| crystal | symmetry | system | method | remark | result |
|---|---|---|---|---|---|
| AlCs2FH4 | P4/mmm | - | DFT (r2SCAN) | - | mh* (harmonic average over directions) 1.017 m_e; Voigt–Reuss–Hill shear modulus 14.44 GPa; Young's modulus E in the Hill approximation 35.54 GPa; elastic stiffness constant C11 41.98 GPa; elastic stiffness constant C12 0.89 GPa; elastic stiffness constant C13 14.34 GPa |
| AuPtTi | I4mm | V_Pt^0, 27-atom supercell, referenced to the pure elements | DFT (r2SCAN) | - | E_f 1.91 eV |
| AuSb2Sn4(100) | C2/m | slab thickness = 11.9 Å | DFT (PBEsol) | - | γ_surf 0.39 J/m² |
| CaNRhSi | P4/nmm | N_Si^0, 32-atom supercell, referenced to the pure elements | optB86b-vdW | doubtful: it includes the strain energy of another functional's geometry | E_f 3.11 eV |
| NiSnO3 | R-3 | (0001) surface, 9.2 Å film | DFT (r2SCAN) | - | E_vac − E_VBM 5.64 eV |
| BiS4Sr3(100) | I4/mmm | slab thickness = 6.0 Å | r2SCAN+SOC | doubtful | work function Φ 2.48 eV |
| alpha-Ga2O3 | - | Zn_Ga, 1 in every 16 substituted | DFT (PBEsol) | - | total spin moment ms of the cell 0.999 μB; maximum spin magnetic moment on a single atom 0.108 μB |
| TiMo3 | Cmmm | (010) surface, 4.5 Å film | WC | doubtful: it includes the strain energy of another functional's geometry | γ_surf 2.76 J/m² |